## cubic TiN (Fm-3m), cleavage fracture on a (100) plane decorated with Hf_Ti substitutional defects, 1 Hf per 4 primitive 2D cells (2.79 nm⁻²), neutral cell, 2.12 Å interlayer gap at the cut, mixed Ti/N termination on both sides, Hf at the relaxed free surface after fracture
DFT (r2SCAN) results
Hf Bader charge: 2.13 e
shortest Hf-N interatomic distance: 2.089 Å
z(Hf) − z(topmost host atom): -0.07 Å

## amorphous HfO2 surface with OH at an areal density of 6.7 nm⁻², surface Hf atom (bonded to 6 O, and to Cl of the adsorbate; 1.4 Å below the adsorbate-free surface's top heavy atom) beside intact adsorbed SiMeCl3, at a coverage of 0.84/nm²
r2SCAN on r2SCAN+rVV10 geometries results
remark: one small patch, and a learned potential made the glass; at best metastable, as a reacted form is lower; a bond of the surface opens
Bader charge on Hf in the ground state: 2.66 e
final-state Bader charge of Hf, including the core-hole charge: 2.80 e